Simulation summary

Compound & Method & Remark & Result \\
\hline
single W adatom on 1.5% biaxially tensile-strained Au(111) & transition-state theory on RPBE with r²SCAN+rVV10's prefactor & not checked against measurements; the adatom is metastable, as it's lower once it enters or rearranges the surface; only a scale, as the barrier is under 3 kT & rate per path of hopping in the easiest direction (250 °C) 2.4e+11 s⁻¹; rate per path of hopping in the easiest direction (400 °C) 4e+11 s⁻¹ \\
a single Au adatom on Pt(111) under 3% of biaxial tension & transition-state theory on PBEsol & not checked against measurements & rate per path of hopping in the easiest direction (25 °C) 5.6e+07 s⁻¹; rate per path of hopping in the easiest direction (100 °C) 4.5e+08 s⁻¹; rate per path of hopping in the easiest direction (250 °C) 4.7e+09 s⁻¹; rate per path of hopping in the easiest direction (400 °C) 1.8e+10 s⁻¹ \\
Au monomer on bare NiAl(110) & transition-state theory on rev-vdW-DF2 with r²SCAN+rVV10's prefactor & the same calculation in r2SCAN+rVV10 missed its lab check on barriers & rate per path of hopping in the easiest direction (25 °C) 1.7e+07 s⁻¹; rate per path of hopping in the easiest direction (100 °C) 1.6e+08 s⁻¹; rate per path of hopping in the easiest direction (250 °C) 2.1e+09 s⁻¹; rate per path of hopping in the easiest direction (400 °C) 8.7e+09 s⁻¹ \\
single C adatom on the W(211) surface & transition-state theory on RPBE with PBEsol's prefactor & the same calculation in r2SCAN+rVV10 missed its lab check on barriers & rate per path of hopping in the easiest direction (25 °C) 24 s⁻¹; rate per path of hopping in the easiest direction (100 °C) 4900 s⁻¹; rate per path of hopping in the easiest direction (250 °C) 2.1e+06 s⁻¹; rate per path of hopping in the easiest direction (400 °C) 5.8e+07 s⁻¹ \\